Calculated properties

* bare monoclinic ZrO2(-111), N atom (bonded to 2 C and Ta, and to Zr of the surface; one of 2 alike) of intact adsorbed Ta(NMe2)5, coverage 0.75 per nm²: r2SCAN ΔSCF on r2SCAN+rVV10 geometries (remark: its lab check passed, but had no case like this; partly dissociated, with a bond stretched by over 18%) N 1s binding energy (referenced to the vacuum level of the adsorbate-free surface, calibrated to one measured line) 402.64 eV